Relaxed structures from a DFT study of Ti(N(CH3)2)2Cl2 adsorbed on Al-terminated γ-TiAl(110) precovered with 19.0 Ti per nm²

They can include metastable forms and reference structures, such as a clean host or a free molecule. Learned potentials proposed many of the starting structures, and made any amorphous part.

A slab (Al48C4Cl2H12N2Ti63, net moment 0.5 μB), relaxed in rev-vdW-DF2 with the first 48 atoms held:
131
Lattice="12.1905 0 0 -4.0635 11.2331 0 0 0 30" pbc="T T F"
Al 0 1.404 6
Al 4.064 1.404 6
Al 8.127 1.404 6
Al 0 4.212 6
Al 4.064 4.212 6
Al 8.127 4.212 6
Al 0 7.021 6
Al 4.064 7.021 6
Al 8.127 7.021 6
Al 0 9.829 6
Al 4.064 9.829 6
Al 8.127 9.829 6
Ti 2.032 0 7.404
Ti 6.095 0 7.404
Ti 10.159 0 7.404
Ti 2.032 2.808 7.404
Ti 6.095 2.808 7.404
Ti 10.159 2.808 7.404
Ti -2.032 5.617 7.404
Ti 2.032 5.617 7.404
Ti 6.095 5.617 7.404
Ti -2.032 8.425 7.404
Ti 2.032 8.425 7.404
Ti 6.095 8.425 7.404
Al 0 1.404 8.808
Al 4.064 1.404 8.808
Al 8.127 1.404 8.808
Al 0 4.212 8.808
Al 4.064 4.212 8.808
Al 8.127 4.212 8.808
Al 0 7.021 8.808
Al 4.064 7.021 8.808
Al 8.127 7.021 8.808
Al 0 9.829 8.808
Al 4.064 9.829 8.808
Al 8.127 9.829 8.808
Ti 2.032 0 10.212
Ti 6.095 0 10.212
Ti 10.159 0 10.212
Ti 2.032 2.808 10.212
Ti 6.095 2.808 10.212
Ti 10.159 2.808 10.212
Ti -2.032 5.617 10.212
Ti 2.032 5.617 10.212
Ti 6.095 5.617 10.212
Ti -2.032 8.425 10.212
Ti 2.032 8.425 10.212
Ti 6.095 8.425 10.212
Al -0.001 1.407 11.607
Al 4.072 1.402 11.62
Al 8.117 1.4 11.609
Al 0.005 4.206 11.612
Al 4.064 4.212 11.618
Al 8.122 4.219 11.612
Al 0.01 7.025 11.61
Al 4.055 7.022 11.62
Al 8.128 7.018 11.607
Al 0.007 9.836 11.617
Al 4.057 9.822 11.617
Al 8.127 9.829 11.603
Ti 2.031 0.011 12.985
Ti 2.043 2.801 12.999
Ti 6.101 2.811 12.983
Ti 10.136 2.81 12.97
Ti -2.01 5.615 12.97
Ti 2.026 5.613 12.984
Ti 6.084 5.624 12.998
Ti -2.015 8.435 12.956
Ti 2.029 8.442 13.014
Ti 6.096 8.414 12.986
Ti 2.035 11.216 13.014
Ti 6.079 11.223 12.956
Al -0.039 1.437 14.409
Al 8.118 1.381 14.438
Al -0.003 4.194 14.446
Al 8.13 4.231 14.445
Al 0.009 7.043 14.438
Al 8.166 6.988 14.408
Al 8.127 9.829 14.401
Al 4.091 1.395 14.478
Al 4.064 4.213 14.477
Al 4.036 7.03 14.478
Al 4.093 9.802 14.506
Al -0.029 9.856 14.507
Ti -2.075 8.466 15.72
Ti 6.138 11.192 15.72
Ti 1.929 0.071 15.796
Ti 2.051 2.812 15.777
Ti 6.154 2.816 15.802
Ti 10.078 2.822 15.774
Ti -1.952 5.603 15.774
Ti 1.973 5.609 15.803
Ti 6.077 5.613 15.777
Ti 6.198 8.353 15.797
Ti 2.032 8.474 15.866
Ti 2.031 11.184 15.866
Ti 8.128 9.829 17.229
Ti 8.096 1.243 17.255
Ti -0.428 1.406 17.28
Ti 0.008 4.099 17.251
Ti 4.065 4.212 17.268
Ti 8.119 4.324 17.252
Ti 8.552 7.019 17.279
Ti 0.03 7.181 17.254
Ti 4.394 1.304 17.382
Ti 3.732 7.123 17.384
Ti -0.48 9.827 17.419
Ti 4.544 9.832 17.418
Ti 1.95 1.619 18.082
Ti 6.175 6.806 18.083
Ti 2.032 9.827 18.473
H 7.115 1.813 19.022
H 1.01 6.609 19.021
N 0.066 8.561 19.064
N 3.996 11.095 19.064
H 5.594 9.634 19.268
H -1.532 10.022 19.27
Cl 4.773 0.489 19.647
C 7.789 1.175 19.668
C 0.336 7.247 19.667
Cl 3.35 7.932 19.65
C -1.059 9.151 19.807
C 5.121 10.504 19.807
H 10.001 0.003 19.945
H 8.733 1.719 19.868
H -0.608 6.703 19.866
H -1.876 8.419 19.944
H 7.212 1.106 20.605
H 0.912 7.315 20.604
H -0.742 9.559 20.782
H 4.803 10.094 20.781

A slab (Al48C4Cl2H12N2Ti63), relaxed in rev-vdW-DF2 with the first 48 atoms held:
131
Lattice="12.1905 0 0 -4.0635 11.2331 0 0 0 30" pbc="T T F"
Al 0 1.404 6
Al 4.064 1.404 6
Al 8.127 1.404 6
Al 0 4.212 6
Al 4.064 4.212 6
Al 8.127 4.212 6
Al 0 7.021 6
Al 4.064 7.021 6
Al 8.127 7.021 6
Al 0 9.829 6
Al 4.064 9.829 6
Al 8.127 9.829 6
Ti 2.032 0 7.404
Ti 6.095 0 7.404
Ti 10.159 0 7.404
Ti 2.032 2.808 7.404
Ti 6.095 2.808 7.404
Ti 10.159 2.808 7.404
Ti -2.032 5.617 7.404
Ti 2.032 5.617 7.404
Ti 6.095 5.617 7.404
Ti -2.032 8.425 7.404
Ti 2.032 8.425 7.404
Ti 6.095 8.425 7.404
Al 0 1.404 8.808
Al 4.064 1.404 8.808
Al 8.127 1.404 8.808
Al 0 4.212 8.808
Al 4.064 4.212 8.808
Al 8.127 4.212 8.808
Al 0 7.021 8.808
Al 4.064 7.021 8.808
Al 8.127 7.021 8.808
Al 0 9.829 8.808
Al 4.064 9.829 8.808
Al 8.127 9.829 8.808
Ti 2.032 0 10.212
Ti 6.095 0 10.212
Ti 10.159 0 10.212
Ti 2.032 2.808 10.212
Ti 6.095 2.808 10.212
Ti 10.159 2.808 10.212
Ti -2.032 5.617 10.212
Ti 2.032 5.617 10.212
Ti 6.095 5.617 10.212
Ti -2.032 8.425 10.212
Ti 2.032 8.425 10.212
Ti 6.095 8.425 10.212
Al -0.008 1.392 11.611
Al 4.075 1.408 11.616
Al 8.124 1.407 11.612
Al 0 4.2 11.593
Al 4.073 4.211 11.623
Al 8.121 4.222 11.62
Al -0.001 7.025 11.593
Al 4.071 7.012 11.617
Al 8.121 7.02 11.622
Al 0.002 9.838 11.608
Al 4.066 9.823 11.613
Al 8.12 9.827 11.624
Ti 2.032 0.002 12.996
Ti 6.116 0.013 12.977
Ti 2.032 2.786 12.972
Ti 6.116 2.841 13.015
Ti 10.142 2.801 12.962
Ti -2.022 5.614 12.959
Ti 2.025 5.6 12.95
Ti 6.099 5.614 13.043
Ti -2.03 8.437 12.978
Ti 2.03 8.43 12.961
Ti 6.094 8.407 13.008
Ti 6.068 11.215 12.999
Al -0.033 1.337 14.418
Al 0.007 4.16 14.369
Al 0.007 7.039 14.369
Al 0.02 9.87 14.431
Al 4.094 1.42 14.452
Al 8.126 1.418 14.467
Al 4.031 4.219 14.478
Al 4.021 7.007 14.478
Al 8.163 7.002 14.475
Al 4.044 9.796 14.456
Al 8.117 9.82 14.507
Al 8.167 4.247 14.552
Ti 10.22 2.773 15.73
Ti -1.867 5.598 15.725
Ti 1.913 5.58 15.728
Ti 2.068 0.001 15.796
Ti 6.146 0.017 15.797
Ti 1.967 2.731 15.778
Ti 6.073 2.883 15.845
Ti 1.945 8.435 15.75
Ti 6.11 8.356 15.824
Ti -1.955 8.452 15.756
Ti 5.992 11.149 15.846
Ti 6.061 5.648 15.986
Ti 0.068 4.105 17.215
Ti 0.016 7.014 17.212
Ti -0.392 1.349 17.3
Ti 4.399 1.49 17.35
Ti 8.034 1.539 17.303
Ti 3.711 4.111 17.326
Ti 8.397 6.91 17.294
Ti 3.574 6.963 17.293
Ti 4.007 9.661 17.257
Ti 8.191 9.815 17.333
Ti -0.021 9.911 17.25
Ti 8.748 4.118 17.437
Ti 1.971 1.264 18.116
Ti 6.055 7.254 18.312
Ti 6.262 4.309 18.364
H 6.846 1.155 19.043
N 7.986 2.979 19.12
H 9.611 4.386 19.374
Cl 8.079 8.395 19.389
Cl 4.38 2.834 19.488
C 7.568 1.707 19.714
H 3.775 5.889 19.77
H 8.438 1.05 19.932
C 9.145 3.483 19.867
N 5.905 5.815 19.897
H 9.944 2.724 19.957
C 4.583 5.946 20.525
H 6.992 1.835 20.648
H 7.916 5.804 20.566
H 8.863 3.84 20.872
C 6.9 5.797 20.977
H 4.479 6.907 21.068
H 4.396 5.132 21.253
H 6.776 4.901 21.62
H 6.804 6.684 21.635

A slab (Al48Ti62), relaxed in rev-vdW-DF2 with the first 48 atoms held:
110
Lattice="12.1905 0 0 -4.0635 11.2331 0 0 0 30" pbc="T T F"
Al 0 1.404 6
Al 4.064 1.404 6
Al 8.127 1.404 6
Al 0 4.212 6
Al 4.064 4.212 6
Al 8.127 4.212 6
Al 0 7.021 6
Al 4.064 7.021 6
Al 8.127 7.021 6
Al 0 9.829 6
Al 4.064 9.829 6
Al 8.127 9.829 6
Ti 2.032 0 7.404
Ti 6.095 0 7.404
Ti 10.159 0 7.404
Ti 2.032 2.808 7.404
Ti 6.095 2.808 7.404
Ti 10.159 2.808 7.404
Ti -2.032 5.617 7.404
Ti 2.032 5.617 7.404
Ti 6.095 5.617 7.404
Ti -2.032 8.425 7.404
Ti 2.032 8.425 7.404
Ti 6.095 8.425 7.404
Al 0 1.404 8.808
Al 4.064 1.404 8.808
Al 8.127 1.404 8.808
Al 0 4.212 8.808
Al 4.064 4.212 8.808
Al 8.127 4.212 8.808
Al 0 7.021 8.808
Al 4.064 7.021 8.808
Al 8.127 7.021 8.808
Al 0 9.829 8.808
Al 4.064 9.829 8.808
Al 8.127 9.829 8.808
Ti 2.032 0 10.212
Ti 6.095 0 10.212
Ti 10.159 0 10.212
Ti 2.032 2.808 10.212
Ti 6.095 2.808 10.212
Ti 10.159 2.808 10.212
Ti -2.032 5.617 10.212
Ti 2.032 5.617 10.212
Ti 6.095 5.617 10.212
Ti -2.032 8.425 10.212
Ti 2.032 8.425 10.212
Ti 6.095 8.425 10.212
Al -0.003 1.402 11.614
Al 4.066 1.406 11.614
Al 8.127 1.404 11.605
Al 0 4.206 11.612
Al 4.064 4.212 11.617
Al 8.127 4.219 11.611
Al 0 7.021 11.605
Al 4.061 7.019 11.614
Al 8.13 7.023 11.613
Al 0 9.836 11.612
Al 4.064 9.822 11.612
Al 8.127 9.829 11.618
Ti 2.029 0.007 12.997
Ti 2.034 2.801 12.996
Ti 6.105 2.821 12.977
Ti 10.148 2.811 12.974
Ti -2.021 5.614 12.974
Ti 2.023 5.603 12.977
Ti 6.093 5.624 12.996
Ti -2.023 8.438 12.977
Ti 2.02 8.428 12.974
Ti 6.098 8.418 12.997
Ti 2.043 11.23 12.975
Ti 6.086 11.22 12.977
Al -0.034 1.401 14.443
Al 4.097 1.407 14.441
Al 8.126 1.404 14.424
Al 0.001 7.02 14.424
Al 4.03 7.018 14.441
Al 8.161 7.024 14.442
Al -0.009 4.183 14.454
Al 4.064 4.213 14.48
Al 8.136 4.242 14.454
Al 4.054 9.799 14.456
Al 8.127 9.829 14.484
Al 0.009 9.859 14.456
Ti 2.028 0.034 15.818
Ti 2.039 2.776 15.809
Ti 6.149 2.85 15.785
Ti 10.103 2.819 15.789
Ti -1.977 5.606 15.789
Ti 1.978 5.575 15.785
Ti 6.09 5.65 15.809
Ti 1.978 8.436 15.79
Ti 6.1 8.39 15.819
Ti -1.979 8.465 15.784
Ti 2.085 11.222 15.79
Ti 6.043 11.193 15.784
Ti 8.128 1.405 17.222
Ti -0.001 7.019 17.222
Ti -0.369 1.388 17.299
Ti 4.423 1.419 17.297
Ti 0.07 4.124 17.272
Ti 4.065 4.212 17.285
Ti 8.056 4.299 17.272
Ti 3.703 7.008 17.298
Ti 8.493 7.036 17.298
Ti 4.135 9.751 17.274
Ti 8.128 9.829 17.29
Ti -0.072 9.907 17.275
Ti 2.034 1.427 18.133
Ti 6.091 6.997 18.134
